When InPS4 (space group I-4) is calculated with DFT-r2SCAN, the average partial charge on indium by Bader partitioning is 1.35 e, the average partial charge on phosphorus by Bader partitioning is 1.57 e and the average partial charge on sulfur by Bader partitioning is -0.73 e.

When ZnSnO3 (space group R-3c) is calculated with DFT-r2SCAN, the Zn–O nearest-neighbor distance is 1.92 Å and the Sn–O nearest-neighbor distance is 2.06 Å.

We ran DFT-r2SCAN on TiPt5Zn2 (space group I4/mmm) and found that its Pt–Zn nearest-neighbor distance is 2.65 Å, its nearest-neighbour Pt–Pt distance is 2.77 Å and its Ti–Pt nearest-neighbor distance is 2.77 Å.

We ran DFT-r2SCAN on ordered Sc5Sb1.5As1.5 (space group P-62m) and found that its average partial charge on scandium by Bader partitioning is 1.27 e, its average partial charge on antimony by Bader partitioning is -2.15 e and its average partial charge on arsenic by Bader partitioning is -2.08 e.

When Zr3TaN2 (space group Cmcm) is calculated with DFT-HSE06, the calculated band gap with SOC is 0.00 eV.

We ran DFT-r2SCAN on BaOs4Sb12 (space group Im-3) and found that its EFG Vzz (Ba) is 0.00 ×10²¹ V/m², its EFG Vzz (Sb) is -21.3 ×10²¹ V/m², its quadrupole asymmetry parameter for antimony is 0.48, its abs(CQ) for Sb is 279 MHz and its highest pure quadrupole resonance frequency of antimony is 80.3 MHz.

When K3NaU2S6 (space group C2/m) is calculated with r2SCAN+rVV10, the volume per atom is 26 Å3/atom.

When Y3ScC2S2 (space group P3m1) is calculated with DFT-r2SCAN, the rigidity modulus is 79.2 GPa, the Young modulus is 193 GPa, the Poisson's ratio ν is 0.22, the mass density is 4.55 g/cm3, the bulk modulus −V(∂P/∂V) is 115 GPa and the A^U is 0.07.

When RbLiCN2 (space group P2/c) is calculated with DFT-r2SCAN, the electron effective mass perpendicular to the ab plane is 0.69 m_e, the me*[010] is 0.90 m_e and the electron effective mass along the a axis is 1.1 m_e.

When ordered ZrTe0.5S1.5 (space group C2/m) is calculated with r2SCAN+rVV10, the distance to the convex hull is 12 meV per atom, the cohesive energy per atom is 5.55 eV/atom, the mass density is 4.41 g/cm3 and the formation energy E_f calculated with spin–orbit coupling (SOC) is -1.598 eV/atom.

When Rb6AuBr5 (space group C2/m) is calculated with r2SCAN+rVV10 shifted to the HSE06 gap, the direct absorption onset at α = 1 μm⁻¹ is 4.52 eV, the calculated absorption onset energy minus bandgap is 0.02 eV, the direct absorption onset at α = 10 μm⁻¹ is 4.60 eV, the direct optical absorption coefficient α at λ = 589 nm is 0.00 per μm and the photovoltaic efficiency limit of a 0.5 μm film from direct optical transitions is 0.0 %.

We ran r2SCAN+rVV10 on RbTcH2Br8 (space group C2/m) and found that its calculated energy gap is 0.0 eV.

We ran DFT-r2SCAN on Pd2AgSb2 (space group C2/m) and found that its volume-normalised absorption cross-section of a small spherical particle in water over 400–700 nm is 22 μm²/μm³ and its volume-normalised absorption cross-section of a small spherical particle in water over 700–1350 nm is 4.0 μm²/μm³.

We ran r2SCAN+rVV10 on C14H26Cl8Cu2N4O2 (space group P-1) and found that its n(N 2p) per atom summed over filled states is 3.3, its N 2p-band center vs. VBM (occupied states) is -7.47 eV, its n(H 1s) per atom summed over filled states is 0.6, its H 1s-band center vs. VBM (occupied states) is -6.55 eV, its n(Cu 3d) per atom summed over filled states is 9.3 and its Cu 3d-band center vs. VBM (occupied states) is -1.97 eV.

We ran DFT-r2SCAN on Hf3Fe4Ge2Si2 (space group Immm) and found that its DOS(EF) is 0.49 per eV per atom.

When TiTaSn (space group I4/mmm) is calculated with DFT-r2SCAN, the net magnetization is 0.0 μB/atom.

We ran DFT-r2SCAN on SrPtZn2 (space group Pnma) and found that its C44 is 32.0 GPa, its C55 is 21.6 GPa and its C66 is 37.5 GPa.

When LiSr2RuO6 (space group P2_1/c) is calculated with DFT-r2SCAN, the volume per atom is 12 Å3/atom.

When CeRh2B2C (space group I4/mmm) is calculated with DFT-r2SCAN, the n(Ce 5d) per atom summed over filled states is 1.9, the cerium 5d band centre (filled states only, Fermi level at zero) is -3.21 eV, the n(Ce 4f) per atom summed over filled states is 1.0, the cerium 4f band centre (filled states only, Fermi level at zero) is -0.84 eV, the n(Rh 4d) per atom summed over filled states is 8.1 and the rhodium 4d band centre (filled states only, Fermi level at zero) is -2.82 eV.

When LaCu5Zn7 (space group Imm2) is calculated with DFT-r2SCAN, the formation energy from the elements is -0.2 eV/atom.

We ran DFT-r2SCAN on Gd2H4S (space group R-3m) and found that its Gd–H nearest-neighbor distance is 2.19 Å and its Gd–S nearest-neighbor distance is 2.87 Å.

When Zn2MoO4(SeO3) (space group P21) is calculated with DFT-r2SCAN, the average partial charge on zinc by Bader partitioning is 1.43 e, the average partial charge on molybdenum by Bader partitioning is 2.75 e, the average partial charge on selenium by Bader partitioning is 2.11 e and the average partial charge on oxygen by Bader partitioning is -1.10 e.

We ran DFT-r2SCAN on Ca3Ti2O7 (space group Cmcm) and found that its effective mass of electrons along the crystallographic c axis is 0.49 m_e and its me*[010] is 0.57 m_e.

When ordered Zr1.5Ti1.5Au (space group Pmm2) is calculated with DFT-r2SCAN, the Zr 4d partial density of states at the Fermi level per eV per Zr atom is 0.85, the Ti 3d partial density of states at the Fermi level per eV per Ti atom is 1.16 and the Au 5d partial density of states at the Fermi level per eV per Au atom is 0.11.

When ScNiPdSn (space group F-43m) is calculated with DFT-r2SCAN, the DOS(EF) is 0.49 per eV per atom.

We ran DFT-r2SCAN on Ba2Cu5Zn5 (space group Pmmm) and found that its ε′(633 nm) is -11 and its absorptive part ε2 of the complex permittivity for 633 nm light is 12.

When Ca2PtIn (space group P4/mmm) is calculated with DFT-r2SCAN, the Ca–Pt nearest-neighbor distance is 3.01 Å and the Ca–In nearest-neighbor distance is 3.36 Å.

When Zr3InS (space group Cmcm) is calculated with DFT-r2SCAN, the ρ × λ (worst axis) is 30.6 ×10⁻¹⁶ Ω m².

When Y4Ru2Zn (space group R-3m) is calculated with DFT-r2SCAN, the intraband plasma frequency is 3.86 eV, the rms electron group velocity at EF is 4.56 ×10⁵ m/s, the ρ·λ is 15.7 ×10⁻¹⁶ Ω m², the ωp,min is 3.45 eV, the max. plasma freq. is 4.05 eV and the ρλ along the most favorable axis is 14.4 ×10⁻¹⁶ Ω m².

We ran DFT-r2SCAN on Hf4IrPd3 (space group Pm) and found that its ρ × λ (worst axis) is 20.2 ×10⁻¹⁶ Ω m².

We ran DFT-r2SCAN on Zr3NbC2N2 (space group R-3m) and found that its bulk modulus B is 263 GPa.

When Ba2MgGa3Sn4 (space group P-4m2) is calculated with DFT-r2SCAN, the DOS(EF) is 0.28 per eV per atom.